B2 FeRh [Pm-3m], (210) surface by DFT-r2SCAN -> surface energy σ 2.37 J m⁻²
monoclinic HI3 [P21/c], (010) facet by r²SCAN+rVV10 (remark: perhaps lowered by a distortion) -> surface energy σ 0.13 J m⁻²
tetragonal ZrHf2GeO8 [I-42m], (112) facet by r²SCAN+rVV10 -> surface energy σ 1.82 J m⁻²
δ-Al3Ni2 [P-3m1], (01-11) facet, spin-restricted by DFT-r2SCAN -> surface energy σ 1.84 J m⁻²
trigonal AlZnSbTe [P3m1], (11-21) facet by r²SCAN+rVV10 (remark: may be polar) -> surface energy σ 0.70 J m⁻²
LiAsTeO6 [P312], (0001) surface by DFT-r2SCAN (remark: may be polar) -> surface energy σ 0.90 J m⁻²
rhombohedral CdAg6F12 [R-3], (10-11) facet by DFT-r2SCAN -> surface energy σ 0.34 J m⁻²
HCl [Cmc21], (221) surface by r²SCAN+rVV10 -> surface energy σ 0.14 J m⁻²
orthorhombic BeZnO2 [Pna21], (320) facet by DFT-r2SCAN -> surface energy σ 1.28 J m⁻²
monoclinic double perovskite CrSr2SbO6 [C2/m], (11-1) facet by r²SCAN+U (remark: perhaps lowered by a distortion) -> surface energy σ 1.48 J m⁻²
orthorhombic tetraarsenic trisulfide [Pnma], (201) facet by r²SCAN+rVV10 -> surface energy σ 0.19 J m⁻²
Fe5Co [Cmmm], (130) surface by DFT-r2SCAN -> surface energy σ 2.64 J m⁻²